{"compound": "SiHBr3 adsorbed on Si-terminated tetragonal MoSi2(112)", "method": "detailed balance with unit sticking on r²SCAN+rVV10//rev-vdW-DF2", "remark": "the same calculation in rev-vdW-DF2 missed its lab check on binding energies", "log10 of the thermal desorption rate constant k_des in s⁻¹ at 200 °C": 11.8, "log10 of the thermal desorption rate constant k_des in s⁻¹ at 300 °C": 12.6, "log10 of the thermal desorption rate constant k_des in s⁻¹ at 400 °C": 13.1}
{"compound": "NO on Ru(10-15)", "method": "detailed balance with unit sticking on rev-vdW-DF2", "remark": "this method missed its lab check on binding energies", "log10 of the thermal desorption rate constant k_des in s⁻¹ at 200 °C": -16.7, "log10 of the thermal desorption rate constant k_des in s⁻¹ at 300 °C": -10.8, "log10 of the thermal desorption rate constant k_des in s⁻¹ at 400 °C": -6.7}
{"compound": "Al(CH3CH(CH3)O)I2 adsorbed on Al-terminated Al3Ti(110)", "method": "detailed balance with unit sticking on optB88-vdW//rev-vdW-DF2", "remark": "the same calculation in rev-vdW-DF2 missed its lab check on binding energies", "log10 of the thermal desorption rate constant k_des in s⁻¹ at 200 °C": -12.1, "log10 of the thermal desorption rate constant k_des in s⁻¹ at 300 °C": -6.7, "log10 of the thermal desorption rate constant k_des in s⁻¹ at 400 °C": -3.0}
{"compound": "Al(CH3)2F on Mo(110)", "method": "detailed balance with unit sticking on optB88-vdW//rev-vdW-DF2", "remark": "the same calculation in rev-vdW-DF2 missed its lab check on binding energies; a pose with a barely broken bond is lower; some starts fell apart, so it may be short-lived", "log10 of the thermal desorption rate constant k_des in s⁻¹ at 200 °C": -0.3, "log10 of the thermal desorption rate constant k_des in s⁻¹ at 300 °C": 2.9, "log10 of the thermal desorption rate constant k_des in s⁻¹ at 400 °C": 5.0}
{"compound": "SiH2Br2 on W(110)", "method": "detailed balance with unit sticking on r²SCAN+rVV10//rev-vdW-DF2", "remark": "the same calculation in rev-vdW-DF2 missed its lab check on binding energies; some starts fell apart, so it may be short-lived", "log10 of the thermal desorption rate constant k_des in s⁻¹ at 200 °C": -18.0, "log10 of the thermal desorption rate constant k_des in s⁻¹ at 300 °C": -11.9, "log10 of the thermal desorption rate constant k_des in s⁻¹ at 400 °C": -7.7}
{"compound": "IrF3 on Ir(211)", "method": "detailed balance with unit sticking on optB88-vdW//rev-vdW-DF2", "remark": "the same calculation in rev-vdW-DF2 missed its lab check on binding energies; some starts fell apart, so it may be short-lived", "log10 of the thermal desorption rate constant k_des in s⁻¹ at 200 °C": -29.0, "log10 of the thermal desorption rate constant k_des in s⁻¹ at 300 °C": -20.8, "log10 of the thermal desorption rate constant k_des in s⁻¹ at 400 °C": -15.1}
{"compound": "SiH3CH2CHCH2 adsorbed on Ni-terminated δ-Ni2Si(100) (axes b < a < c)", "method": "detailed balance with unit sticking on rev-vdW-DF2", "remark": "this method missed its lab check on binding energies", "log10 of the thermal desorption rate constant k_des in s⁻¹ at 200 °C": -10.2, "log10 of the thermal desorption rate constant k_des in s⁻¹ at 300 °C": -5.1, "log10 of the thermal desorption rate constant k_des in s⁻¹ at 400 °C": -1.5}
{"compound": "SiClI3 adsorbed on Co/Si-terminated CoSi(100)", "method": "detailed balance with unit sticking on optB88-vdW//rev-vdW-DF2", "remark": "the same calculation in rev-vdW-DF2 missed its lab check on binding energies; an adsorbate has partly split", "log10 of the thermal desorption rate constant k_des in s⁻¹ at 200 °C": -13.2, "log10 of the thermal desorption rate constant k_des in s⁻¹ at 300 °C": -7.9, "log10 of the thermal desorption rate constant k_des in s⁻¹ at 400 °C": -4.3}
{"compound": "C2H6 on Rh(111)", "method": "detailed balance with unit sticking on rev-vdW-DF2", "remark": "this method missed its lab check on binding energies", "log10 of the thermal desorption rate constant k_des in s⁻¹ at 200 °C": 11.2, "log10 of the thermal desorption rate constant k_des in s⁻¹ at 300 °C": 11.6, "log10 of the thermal desorption rate constant k_des in s⁻¹ at 400 °C": 11.9}
{"compound": "AlH2Cp adsorbed on Al/Ir-terminated IrAl(110)", "method": "detailed balance with unit sticking on rev-vdW-DF2", "remark": "this method missed its lab check on binding energies; a bond is so stretched that an adsorbate may be little more than its pieces", "log10 of the thermal desorption rate constant k_des in s⁻¹ at 200 °C": -23.1, "log10 of the thermal desorption rate constant k_des in s⁻¹ at 300 °C": -15.7, "log10 of the thermal desorption rate constant k_des in s⁻¹ at 400 °C": -10.5}
{"compound": "Al(acac)Cl2 adsorbed on Al/Rh-terminated RhAl(110)", "system": "acac: acetylacetonate", "method": "detailed balance with unit sticking on rev-vdW-DF2", "remark": "this method missed its lab check on binding energies", "log10 of the thermal desorption rate constant k_des in s⁻¹ at 200 °C": 3.1, "log10 of the thermal desorption rate constant k_des in s⁻¹ at 300 °C": 6.1, "log10 of the thermal desorption rate constant k_des in s⁻¹ at 400 °C": 8.2}
{"compound": "Si2Cl6(ads) on NbSi2(10-12) with Si termination", "method": "detailed balance with unit sticking on rev-vdW-DF2", "remark": "this method missed its lab check on binding energies", "log10 of the thermal desorption rate constant k_des in s⁻¹ at 200 °C": 12.1, "log10 of the thermal desorption rate constant k_des in s⁻¹ at 300 °C": 12.9, "log10 of the thermal desorption rate constant k_des in s⁻¹ at 400 °C": 13.4}
{"compound": "surface-bound SiCl3I on (210)-oriented HfSi (silicon termination, axial lengths b < c < a)", "method": "detailed balance with unit sticking on rev-vdW-DF2", "remark": "this method missed its lab check on binding energies; an adsorbate has partly split", "log10 of the thermal desorption rate constant k_des in s⁻¹ at 200 °C": -5.6, "log10 of the thermal desorption rate constant k_des in s⁻¹ at 300 °C": -1.8, "log10 of the thermal desorption rate constant k_des in s⁻¹ at 400 °C": 0.8}
{"compound": "SiO adsorbed on Si-terminated Mo5Si3(110)", "method": "detailed balance with unit sticking on RPBE//rev-vdW-DF2", "remark": "the same calculation in rev-vdW-DF2 missed its lab check on binding energies", "log10 of the thermal desorption rate constant k_des in s⁻¹ at 200 °C": -0.3, "log10 of the thermal desorption rate constant k_des in s⁻¹ at 300 °C": 2.6, "log10 of the thermal desorption rate constant k_des in s⁻¹ at 400 °C": 4.7}
{"compound": "CH2NH(ads) on NiSi2(111) with Si termination", "method": "detailed balance with unit sticking on optB88-vdW//rev-vdW-DF2", "remark": "the same calculation in rev-vdW-DF2 missed its lab check on binding energies", "log10 of the thermal desorption rate constant k_des in s⁻¹ at 200 °C": 2.7, "log10 of the thermal desorption rate constant k_des in s⁻¹ at 300 °C": 5.3, "log10 of the thermal desorption rate constant k_des in s⁻¹ at 400 °C": 7.0}
{"compound": "Ta((CH3)3CN)(N(CH3)2)3 adsorbed on N-terminated ε-TaN(10-11)", "method": "detailed balance with unit sticking on rev-vdW-DF2", "remark": "this method missed its lab check on binding energies; some starts fell apart, so it may be short-lived", "log10 of the thermal desorption rate constant k_des in s⁻¹ at 200 °C": -19.0, "log10 of the thermal desorption rate constant k_des in s⁻¹ at 300 °C": -11.8, "log10 of the thermal desorption rate constant k_des in s⁻¹ at 400 °C": -6.7}
{"compound": "CH2CHCCH adsorbed on the Al/Co termination of CoAl(110)", "method": "detailed balance with unit sticking on optB88-vdW//rev-vdW-DF2", "remark": "the same calculation in rev-vdW-DF2 missed its lab check on binding energies", "log10 of the thermal desorption rate constant k_des in s⁻¹ at 200 °C": -11.0, "log10 of the thermal desorption rate constant k_des in s⁻¹ at 300 °C": -5.7, "log10 of the thermal desorption rate constant k_des in s⁻¹ at 400 °C": -2.0}
{"compound": "cyclopentadiene adsorbed on Si/Ti-terminated Ti5Si3(0001)", "method": "detailed balance with unit sticking on RPBE//rev-vdW-DF2", "remark": "the same calculation in rev-vdW-DF2 missed its lab check on binding energies; its magnetic state may differ from rev-vdW-DF2's; the program warned about an electronic state", "log10 of the thermal desorption rate constant k_des in s⁻¹ at 200 °C": 9.9, "log10 of the thermal desorption rate constant k_des in s⁻¹ at 300 °C": 11.3, "log10 of the thermal desorption rate constant k_des in s⁻¹ at 400 °C": 12.2}
{"compound": "atomic bromine adsorbed on the Si-terminated (210) surface of TiSi (b < c < a setting)", "method": "detailed balance with unit sticking on optB88-vdW//rev-vdW-DF2", "remark": "the same calculation in rev-vdW-DF2 missed its lab check on binding energies", "log10 of the thermal desorption rate constant k_des in s⁻¹ at 200 °C": -20.6, "log10 of the thermal desorption rate constant k_des in s⁻¹ at 300 °C": -14.6, "log10 of the thermal desorption rate constant k_des in s⁻¹ at 400 °C": -10.4}
{"compound": "CH3CCH(ads) on β-Mo2N(001) (Mo/N-term.)", "method": "detailed balance with unit sticking on RPBE//rev-vdW-DF2", "remark": "the same calculation in rev-vdW-DF2 missed its lab check on binding energies", "log10 of the thermal desorption rate constant k_des in s⁻¹ at 200 °C": 0.7, "log10 of the thermal desorption rate constant k_des in s⁻¹ at 300 °C": 3.7, "log10 of the thermal desorption rate constant k_des in s⁻¹ at 400 °C": 5.8}
{"compound": "cyclo[C(CH2CH3)(SiI3)CHCHCHCH] adsorbate on the Si-terminated (111) surface of CoSi2", "method": "detailed balance with unit sticking on optB88-vdW//rev-vdW-DF2", "remark": "the same calculation in rev-vdW-DF2 missed its lab check on binding energies", "log10 of the thermal desorption rate constant k_des in s⁻¹ at 200 °C": 8.9, "log10 of the thermal desorption rate constant k_des in s⁻¹ at 300 °C": 10.5, "log10 of the thermal desorption rate constant k_des in s⁻¹ at 400 °C": 11.6}
{"compound": "SiH3Br adsorbed on Si-terminated C54-TiSi2(111)", "method": "detailed balance with unit sticking on optB88-vdW//rev-vdW-DF2", "remark": "the same calculation in rev-vdW-DF2 missed its lab check on binding energies; a pose with a barely broken bond is lower; some starts fell apart, so it may be short-lived", "log10 of the thermal desorption rate constant k_des in s⁻¹ at 200 °C": 11.6, "log10 of the thermal desorption rate constant k_des in s⁻¹ at 300 °C": 12.1, "log10 of the thermal desorption rate constant k_des in s⁻¹ at 400 °C": 12.4}
{"compound": "SiCl3N(CH3)2 adsorbed on RhSi(011) (MnP type, b < a < c setting) with Si termination", "method": "detailed balance with unit sticking on r²SCAN+rVV10//rev-vdW-DF2", "remark": "the same calculation in rev-vdW-DF2 missed its lab check on binding energies", "log10 of the thermal desorption rate constant k_des in s⁻¹ at 200 °C": 6.7, "log10 of the thermal desorption rate constant k_des in s⁻¹ at 300 °C": 8.7, "log10 of the thermal desorption rate constant k_des in s⁻¹ at 400 °C": 10.1}
{"compound": "AlFI2(ads) on Al3Ta(110) with Al termination", "method": "detailed balance with unit sticking on rev-vdW-DF2", "remark": "this method missed its lab check on binding energies", "log10 of the thermal desorption rate constant k_des in s⁻¹ at 200 °C": -9.8, "log10 of the thermal desorption rate constant k_des in s⁻¹ at 300 °C": -5.0, "log10 of the thermal desorption rate constant k_des in s⁻¹ at 400 °C": -1.7}